Simulation summary

Formula & Symmetry & Functional & Result \\
\hline
MnKCs$_{2}$O$_{4}$ & P2$_{1}$/m & r²SCAN & largest local moment 1.45 μB; volume magnetization μ$_{0M}$ 0.00 T; energy of the lowest non-ferromagnetic order relative to the ferromagnetic state -1 meV per magnetic atom \\
LiV2O4 & Cm & r²SCAN & formation enthalpy -2.56 eV per atom \\
Sn$_{2}$Ag$_{2}$Te$_{3}$ & P-3m1 & r2SCAN+rVV10 & theoretical density 6.85 g cm⁻³; energy relative to the most stable decomposition products 45 meV/atom; cohesion energy 3.12 eV per atom \\
WSb$_{2}$O$_{6}$ & P-1 & r2SCANh & formation enthalpy -1.80 eV per atom \\
Co(AsF6)F2 & P-1 & r2SCAN+U & formation enthalpy -2.16 eV per atom \\
InTe$_{2}$O$_{5}$F & C222$_{1}$ & r²SCAN & magnetization M 0.00 Bohr magnetons per atom \\
CoAgF$_{5}$ & P-1 & r2SCAN+U & computed band gap E$_{g}$ 1.08 eV \\
CuTiSi & Pnma & GGA-PBE & volume 13.9 A^3/atom \\